DFT results

PBEsol predicts that L12 MnPt3 (space group Pm-3m) (remark: doubtful) has a spin polarisation near the Fermi level of 38.51 %.
TPSS predicts that tetragonal Cl4HNa5(1 0 0) (space group I4/mmm) (7.8 Å film) has a conduction band minimum below the vacuum level of 1.61 eV.
AM05 predicts that trigonal La3S2Se (space group P-3m1) has a DOS within ~0.4 eV of EF of 0.576 states/eV per atom.
OFR2 gives a Ta-for-Pt substitution (Ta_{Pt}) in rhombohedral PtTe (space group R-3m) (1 in 14) (remark: doubtful: it includes the strain energy of another functional's geometry) a substitution energy of 0.37 eV.
r2SCAN predicts that monoclinic Ca2Mg25Ru9Sc18 (space group Pm) (far pair) has a DOS within ~0.4 eV of EF of 0.425 states/eV per atom and an energy of the pair relative to the two isolated defects of 0.103 eV.
LDA predicts that a (11-20) film of Ba4CaTe5 (about 10 Å thick ({110} on the underlying cubic axes), with Pb for the outermost Ba) has a conduction band minimum below the vacuum level of 4.41 eV.
MACE-MPA-0 (machine-learned potential) predicts that orthorhombic IO2PbSb (space group Cmcm) has a minimum optical phonon frequency ω_min at the Γ point (imaginary modes negative) of 37.38 cm-1.
PBEsol predicts that the (101) surface of Ag2CdI4 (space group I-42m) (11.3 Å film) has an ionization potential of 5.94 eV.
PET-OMat-S (machine-learned potential) gives IrRu8 (space group I4/mmm) an atomic volume of 13.9 Å^3/atom.
WC gives Al2SeSTe (space group Cc) a vt (polycrystal) of 2.233 km s⁻¹ and a Debye temperature from elastic constants of 247.1 K.
r2SCAN gives tetragonal AsBaMn2P(1 0 0) (space group I4mm) (5.7 Å film) (remark: doubtful: it includes the strain energy of another functional's geometry) a surface energy per unit area of 1.06 J/m2.
r²SCAN+SOC gives V3Ni (space group Pm-3n) a DOS within ~0.4 eV of EF of 1.280 states/eV per atom.
r²SCAN+D3(BJ) predicts that Sr2SI2 (space group C2/m) has an atomic volume of 37.1 Å^3/atom.
HSE06 gives tetragonal AgI2Tl(1 0 0) (space group I4/mcm) (8.2 Å film) a conduction band minimum below the vacuum level of 4.03 eV.
HSE12s gives Cs2RuCl2Br4 (space group I4/mmm) a max. atomic spin moment ms of 1.780 μB.
PBEsol predicts that orthorhombic Al4GaLa2Si (space group Amm2) has a formation enthalpy of -0.51 eV/atom.